With HSE06, we obtain for sulfur at the oxygen position (SO) in monoclinic HfO2 (charge -1, spin 1/2, on the O site with 3 Hf at a mean 2.08 Å, about C1 symmetry, nucleus: O with 3 Hf at 2.02 to 2.15 Å, 2.15 Å from the atom with the most spin) a smallest-magnitude principal value of the ¹⁷O hyperfine tensor of -0.37 MHz, an oxygen-17 hyperfine interaction tensor eigenvalue with the middle absolute value of 0.45 MHz, a ¹⁷O HFC principal value A_ii (greatest in magnitude) of -7.19 MHz and a core correction A_1c to the ¹⁷O Fermi-contact hyperfine coupling of 0.73 MHz. With r2SCAN on r2SCAN+rVV10 geometries, we obtain for a free-standing (111) slab of monoclinic (P21/c) Hf0.5Zr0.5O2 with 8 cation layers (4 H2O adsorbed on each side of the slab per 49 Å² cell, alternating Hf and Zr cation planes) (remark: the same calculation in r2SCAN+rVV10 missed its lab check) a surface formation energy (mean of both faces, relative to the crystal and free H2O at 0 K) of -0.19 J m⁻² and an adsorption energy per H2O relative to the bare film (negative if favorable) of -1.225 eV. With r2SCAN, we obtain for germanium interstitial migration in GaN (path: the lowest for long-range travel within one plane, charge +2) (remark: a rival form or path lies close; not checked against measurements) an activation volume for migration (positive when the barrier increases with pressure) of 0.5 Å^3, a rate of change of the diffusion barrier with equibiaxial tensile strain in the (001) plane of -222 meV/%, a smallest signed change in migration barrier per unit tensile strain over all orientations, uniaxial stress along [100] of -150 meV/% and an upper limit over orientations of the slope of hopping barrier versus tensile strain, uniaxial loading along [100] of -25 meV/%. Calculations on O trapped at a vacancy in Os (P63/mmc) with PBEsol on rescaled r2SCAN geometries (remark: not checked against measurements) yield a base-10 logarithm of the number of vacancies per host atom needed to bind half of the oxygen atoms at 100 °C of -50.3, a base-10 logarithm of the number of vacancies per host atom needed to bind half of the oxygen atoms at 400 °C of -28.0 and a base-10 logarithm of the number of vacancies per host atom needed to bind half of the oxygen atoms at 800 °C of -17.7. With harmonic transition-state theory on RPBE//rev-vdW-DF2, we obtain for SiF3* -> SiF2* + F* on PtSi(011) with Si termination, in the b < a < c setting a lg(k_fwd/s⁻¹) at 200 °C of 3.0, a lg(k_fwd/s⁻¹) at 300 °C of 4.7, a lg(k_fwd/s⁻¹) at 400 °C of 5.8 and a log10 of the reverse rate constant in s⁻¹ at 300 °C, per site at unit coverages of 4.8. Calculations on (Al, Nb) co-doped monoclinic ZrO2 (P21/c) with 12.5% Al and 12.5% Nb on the cation sites (no applied stress, one SQS realization with cell contents Zr24Al4Nb4O64) with LDA (remark: not checked against measurements) yield a short lattice constant of the pseudocubic cell of 5.018 Å, a length of the middle pseudocubic axis of 5.069 Å and a longest edge of the pseudocubic cell of 5.233 Å. With r2SCAN-D4//ωB97X-D3(BJ), we obtain for the gas-phase reaction SiCl3(CH2CH2CH3) + Si(OCH3)(OSiH3)3 → Si(OSiH3)3(OSiCl2(CH2CH2CH3)) + CH3Cl (second reactant: a molecular model of a methoxy group; surface modeled: silica) (remark: not checked against measurements) an enthalpy change from reactants to products at 298 K of -63.8 kJ mol⁻¹. With PBEsol, we obtain for phosphorus at the nitrogen position (PN) in InN (neutral charge state) (remark: the host's gap nearly or wholly closes in this functional) an on-site force constant of P along the softest direction of 13.8 eV/Å², an intermediate principal on-site spring constant k_mid of phosphorus of 14.0 eV/Å² and an on-site IFC of P (stiffest axis) of 14.0 eV/Å². Calculations on CdTe (F-43m) (in tension along [110], other stresses relaxed) with RPBE (remark: the same calculation in r2SCAN missed its lab check) yield a tensile σ_ideal (first true-stress peak) of 4.53 GPa. With rev-vdW-DF2//r2SCAN+rVV10, we obtain for the reaction O-H* + InCp → O-In* + CpH (InCp = (cyclopentadienyl)indium) on OH-terminated amorphous SiO2 (4.1 OH nm⁻²) (1.45 nm² periodic slab model) (remark: r2SCAN+rVV10 missed its lab check on barriers; one patch of a glass that a learned potential made; the slab has a lower form) a TS energy relative to separated reactants of 0.03 eV. Calculations on the Pt(111)/w-AlN(0001)/Pt(111) capacitor in short circuit (thickness = 6 cation planes, misfit strain applied to the fcc Pt electrodes, abrupt interfaces and a single domain assumed) with r2SCAN+rVV10 (remark: not checked against measurements) yield an average out-of-plane polar displacement of cations relative to anions in the bulk of 0.59 Å. Calculations on (Zn, Hf)-codoped w-AlN with Zn on 16.7% and Hf on 16.7% of cation sites ((0001) film, -3% biaxial strain, one Al32Zn8Hf8N48 SQS) with LDA (remark: not checked against measurements) yield a longitudinal bulk acoustic wave velocity along the c axis, open circuit of 7.90 km/s. With rev-vdW-DF2, we obtain for a Janus MoSSe monolayer (Se-Mo-S, S facing up) on a single MoSe2 layer in AbA BcB registry (anion positions in capital letters, lowest plane first, strained to remove the lattice mismatch) (remark: not checked against measurements) a computed bandgap of 1.16 eV. Calculations on the perfect dislocation of pure screw character in Ge (Fd-3m) (Burgers vector 1/2⟨110⟩, line along ⟨110⟩, core structure: glide set, reconstructed with a double period, dipole array with cores 20 Å apart) with r2SCAN (remark: not checked against measurements) yield an E_core (r_c = b) of 0.352 eV/Å, a dislocation line energy (core + elastic) of 0.798 eV/Å, an elastic energy prefactor Kb²/(4π) of the dislocation line of 0.419 eV/Å and a volume change per unit length of dislocation of 3.2 Å³/Å. With B2GP-PLYP-D3(BJ)//ωB97X-D3(BJ), we obtain for gaseous HfBr2 (name: hafnium dibromide) a relative electronic energy of the triplet (singlet = 0) of 0.34 eV. Calculations on an O atom (bonded to 1 H at 1.00 Å and 2 Si at 1.82 to 1.83 Å; bonded to the added H; at the interface) at interstitial H (charge +1; 1.0 Å into the amorphous SiO2 from the interface) in a stack of SiO2 on Si0.75Ge0.25(001) biaxially strained to the Si lattice constant with r2SCAN ΔSCF on HSE06 geometries (remark: atoms' shifts narrowly missed their lab check; one small model of the interface; the alloy is an ordered stand-in) yield an O 1s CLS vs. mean BE inside defect-free a-SiO2 of 1.64 eV. Calculations on gaseous SnCl3(NHtBu)⁻ (doublet, anion of: (tert-butylamido)trichlorotin) with ωB97X-D3(BJ) yield a zero-point energy of 3.845 eV. Calculations on dangling bond on a silicon atom with two Si and one O nearest neighbors, in the vicinity of the interface of the Si(001)/SiO2/HfO2 stack (0.6 Å into the Si from interface 1, the upper (001) face of Si against SiO2, total charge 0, reaction: Si-H + NH3 → Si-NH2 + H2) with RPBE + transition-state theory with a kT/h prefactor (remark: one path at one site in one model; an end point may not be fully relaxed; not checked against measurements) yield a lg(k_f/s⁻¹), ZPE-corrected, at 125 °C of -0.2, a lg(k_f/s⁻¹), ZPE-corrected, at 400 °C of 5.4, a log10 k_−1 (k_−1 in s⁻¹, reverse step, ZPE-corrected) at 125 °C of -2.9 and a log10 k_−1 (k_−1 in s⁻¹, reverse step, ZPE-corrected) at 400 °C of 3.8. Calculations on C2H4 adsorbed on the silicon-terminated (021) face of the C49 polymorph of TiSi2 (a axis shortest, b axis longest) with rev-vdW-DF2 (remark: this method missed its lab check on binding energies) yield a harmonic free energy of adsorption at 10 Pa and 200 °C of 0.06 eV, a harmonic free energy of adsorption at 10 Pa and 300 °C of 0.31 eV and a harmonic free energy of adsorption at 10 Pa and 400 °C of 0.56 eV. With ωB97M-V/C-PCM//B3LYP-D4, we obtain for the aqueous reaction between HF and Si(OH)F2-H that breaks the Si–H bond (extra explicit waters: 3, etchant: 1 M, mechanism: associative) (remark: this method missed its lab check) a Gibbs energy change ΔG for forming the prereaction complex from the separated reactants at 25 °C of 19.5 kJ mol⁻¹, a ΔG_TS1 referenced to the separate reactants (Si–F bond making and H transfer, T = 25 °C) of 36.3 kJ mol⁻¹, a ΔG of the adduct intermediate with respect to the separate reactants at 25 °C of 25.4 kJ mol⁻¹, a TS2 free energy referenced to the infinitely separated reactants (Si–H bond rupture and 2-fold H transfer, 25 °C) of 68.3 kJ mol⁻¹ and a Gibbs free energy change from the separated reactants to the product complex at 25 °C of -59.4 kJ mol⁻¹. Calculations on the initial uptake of (benzene)(1,3-cyclohexadiene)ruthenium after the inhibitor acetic acid (100 Pa; a layer with a one-molecule gap in each cell wherever it stays) on pair of bare Ru(0001) and, as its reference, amorphous SiO2 with 4.1 OH/nm² (at 10 Pa precursor) with transition-state theory on r2SCAN+rVV10 (no better than guessing on published processes) (remark: this method missed its lab check on sticking probabilities; first steps on ideal surfaces, not a film's selectivity; one patch of a glass that a learned potential made; the limits are for a further step that takes 1 s or no time; the slab has a lower form; this approach missed its lab check on selectivity; uptake on Ru(0001) is rough; uptake on SiO2 is rough) yield a lower estimate of log10 of the relative uptake rate, Ru(0001) vs. SiO2, at T = 150 °C of -7.7, a lower estimate of log10 of the relative uptake rate, Ru(0001) vs. SiO2, at T = 250 °C of -6.2, an upper bound of log_10(r_Ru(0001)/r_SiO2), r = uptake rate, at 150 °C of -0.5 and an upper bound of log_10(r_Ru(0001)/r_SiO2), r = uptake rate, at 250 °C of 2.3. With ωB97M-V//ωB97X-D3(BJ), we obtain for gaseous Re(OH)2 (name: dihydroxorhenium) (remark: a ground state's spin is unsure) a Re 6s character of the vertically ionized orbital of 59 %, a Re 5d character of the vertically ionized orbital of 38 % and a √⟨r²⟩ of the orbital emptied upon vertical ionization of 1.6 Å. Calculations on the TaN(10-11) surface reaction Ta(NH2)Br3* → Ta(NH)Br3* + H* (ε phase, N-terminated slab) with rev-vdW-DF2 yield a length of the breaking N-H bond in the transition state of 1.34 Å, a magnitude of the TS imaginary frequency with the slab atoms held fixed of 1208 cm^-1, a net Bader charge of the adsorbate at the transition state of -0.87 e and a ZPE(TS) − ZPE(reactant state) of -0.19 eV. Calculations on CoF(CO)3 → CoF(CO)2 + CO (gas phase) with B2GP-PLYP-D3(BJ)//ωB97X-D3(BJ) (remark: not checked against measurements; a ground state's spin is unsure; spin-contaminated) yield a bond dissociation energy at 0 K of 0.98 eV.